First-principles data

LC-ωPBE run on ordered Cd0.6Hg0.4S0.8Se0.2 (space group #22), Zn-for-Cd substitution (site 2 of 2), 1/9 substitution finished: calculated largest eigenvalue gap in the neighborhood of the Fermi level = 5.711 eV, calculated ε(lowest unoccupied) − ε(highest occupied) = 5.711 eV
DFT (PBEsol) run on In3Sn (space group P4/mmm), Ga substituting for Sn, 1 in 8 finished: mean distance between the dopant and its 12 nearest neighbours = 3.263 Å, relative change in mean atomic volume = -1.378 %
PET-OMAD-S (machine-learned potential) run on InCuSiTe4 (space group #82), Se-for-Te substitution, 1/20 substitution finished: substitution energy E_sub = -0.45 eV
DFT (PBEsol) run on NiPdCo4 (space group #187), (11-20) surface, film thickness 3.8 Å finished: net magnetization = 1.43 μB/atom